{"compound": "a-In–Ga–Zn–O with cation ratio In:Ga:Zn = 2:3:1", "system": "O atom (bonded to 1 In and 2 Ga; 3.29 Å from the defect) at an O vacancy holding one H (charge -1; as H on metal; the missing O was bonded to 2 In and 2 Ga; nearest metals Ga at 1.8 Å, In at 2.4 Å, Ga at 2.5 Å, In at 3.1 Å and In at 3.3 Å)", "method": "HSE06 on r²SCAN geometries", "remark": "such values missed their lab check; a learned potential made the glass; it may ionize in a larger cell; metals trap two of the electrons, and in HSE06 such forms are almost never as stable as charge +1", "¹⁷O quadrupolar coupling constant C_Q [MHz]": 5.76}
{"compound": "amorphous Ga2O3", "system": "O atom (bonded to 3 Ga; 2.73 Å from the defect) at an O vacancy (charge +2; the missing O was bonded to 3 Ga; nearest metals Ga at 2.2 Å, Ga at 2.5 Å, Ga at 2.5 Å, Ga at 3.0 Å and Ga at 3.6 Å)", "method": "HSE06 on r²SCAN geometries", "remark": "such values missed their lab check; a learned potential made the glass", "¹⁷O quadrupolar coupling constant C_Q [MHz]": 6.39}
{"compound": "amorphous InZnO_x (In/Zn = 2/1)", "system": "O atom (of a hydroxyl; neighbours Zn at 2.09 Å (which has 3 O), In at 2.33 Å (6 O), In at 2.35 Å (6 O); H at 0.982 Å; 0.98 Å from the defect) at interstitial H (charge -1; as a hydroxyl; nearest metals Zn at 2.4 Å, Zn at 2.6 Å, In at 2.7 Å, In at 2.8 Å and In at 2.8 Å)", "method": "HSE06 on r²SCAN geometries", "remark": "such values missed their lab check; a learned potential made the glass; it may ionize in a larger cell; metals trap two of the electrons, and in HSE06 such forms are almost never as stable as charge +1", "¹⁷O quadrupolar coupling constant C_Q [MHz]": -5.12, "EFG tensor asymmetry": 0.38}
{"compound": "a-In–Ga–Zn–O with cation ratio In:Ga:Zn = 1:4:1", "system": "O atom (bonded to 1 In and 2 Ga; 3.98 Å from the defect) at interstitial H (charge -1; as H on metal; nearest metals Ga at 1.8 Å, In at 1.9 Å, Ga at 2.2 Å, Ga at 3.2 Å and Ga at 3.3 Å)", "method": "LAK on r²SCAN geometries", "remark": "such values missed their lab check; a learned potential made the glass; usually not the lowest form at this charge; includes a lasting rearrangement of the glass", "¹⁷O quadrupolar coupling constant C_Q [MHz]": 5.00}
{"compound": "amorphous GaZnO_x (Ga/Zn = 1/1)", "system": "O atom (bonded to 1 Ga and 3 Zn; 3.88 Å from the defect) at interstitial H (charge -1; as H on metal; nearest metals Zn at 1.7 Å, Zn at 1.7 Å, Ga at 2.6 Å, Ga at 3.0 Å and Zn at 3.4 Å)", "method": "LAK on r²SCAN geometries", "remark": "such values missed their lab check; a learned potential made the glass; the structure isn't a minimum in HSE06; usually not the lowest form at this charge", "¹⁷O quadrupolar coupling constant C_Q [MHz]": -3.33}
{"compound": "amorphous In-Zn oxide (In:Zn = 5:1)", "system": "O atom (bonded to 4 In; 3.87 Å from the defect) at interstitial H (charge +1; as a hydroxyl; nearest metals Zn at 2.4 Å, In at 2.6 Å, In at 2.7 Å, In at 3.0 Å and In at 3.1 Å)", "method": "LAK on r²SCAN geometries", "remark": "such values missed their lab check; a learned potential made the glass", "¹⁷O quadrupolar coupling constant C_Q [MHz]": 2.68}
{"compound": "a-In–Ga–Zn–O with cation ratio In:Ga:Zn = 4:1:1", "system": "O atom (bonded to 1 In and 2 Ga; 2.86 Å from the defect) at an O vacancy (charge +2; the missing O was bonded to 2 In and 1 Ga; nearest metals In at 2.5 Å, Ga at 2.6 Å, In at 2.6 Å, In at 3.2 Å and In at 3.5 Å)", "method": "r²SCAN", "remark": "such values missed their lab check; a learned potential made the glass; the sign means little, as η is near 1", "¹⁷O quadrupolar coupling constant C_Q [MHz]": 3.08, "EFG tensor asymmetry": 0.94}
{"compound": "a-In–Ga–Zn–O with cation ratio In:Ga:Zn = 2:1:3", "system": "O atom (bonded to 2 In, 1 Ga and 1 Zn at 1.84 to 2.29 Å), defect-free, quenched sample 5", "method": "r²SCAN", "remark": "such values missed their lab check; a learned potential made the glass", "¹⁷O quadrupolar coupling constant C_Q [MHz]": -2.27, "EFG tensor asymmetry": 0.59}